First-principles data

1. CsScW2O8 in P-3m1: DFT-PBEsol formation energy per atom -2.5 eV per atom
2. NbNS in Immm: DFT-r2SCAN density of states within about 0.2 eV of the Fermi energy 0.248 states/eV per atom
3. fluorite-type In2Au, -0.8% uniaxial strain parallel to [111]: AM05 lowest zone-centre optic mode frequency (negative when imaginary) 119.1 cm-1
4. Sn7C in Cm: DFT-r2SCAN lowest zone-centre optic mode frequency (negative when imaginary) 24.28 cm-1
5. Zr2S2SeTe in P3m1: rVV10 average volume per atom 26 Å^3/atom
6. Ba2SiSe5 in Cm: DFT (LDA) formation energy per atom -1.2 eV per atom
7. Ca2Si3O8 in C2/m, in the Ca2Ge3O8 lattice: DFT-r2SCAN lowest zone-centre optic mode frequency (negative when imaginary) -201.7 cm-1, ⟨ε_∞⟩ 3.126, directionally averaged long-wavelength refractive index 1.768
8. I8BrCl3 in P1: rVV10 (remark: doubtful) average electron effective mass 1.06 m_0
9. YCdRbBr6 in P312: DFT-PBEsol theoretical band gap 3.3 eV
10. Ga2Ag3Ca in Cmmm, (001) biaxial strain, ε = +1%: DFT-PBEsol average volume per atom 19 Å^3/atom
11. AlBN2 in Pm, +1% uniaxial strain parallel to [100]: RS-DDH theoretical minimum vertical band gap 5.009 eV
12. MgCd4Te5 in I-4m2: MGGAC directionally averaged hole effective mass (harmonic mean) 0.365 m_0
13. Ir4Cu3 in R3: DFT-PBEsol density of states within about 0.2 eV of the Fermi energy 0.966 states/eV per atom, G_Hill 113.8 GPa, VRH Young's modulus 300.6 GPa, C11 474.9 GPa, C12 205.5 GPa, C13 179.0 GPa
14. Pb3MoO6 in R-3: DFT (LDA) theoretical band gap 1.2 eV
15. Ga5AgTe8 in P-42m: PET-OMat-S (machine-learned potential) C44 17.31 GPa, Poisson's ratio (Voigt–Reuss–Hill average) 0.263, speed of sound (longitudinal, polycrystalline) 2.933 km/s, polycrystalline transverse sound velocity 1.664 km/s, θ_D from elastic constants 172.7 K
16. SnTeS4 in P2/m: r²SCAN+rVV10 formation energy per atom -0.3 eV per atom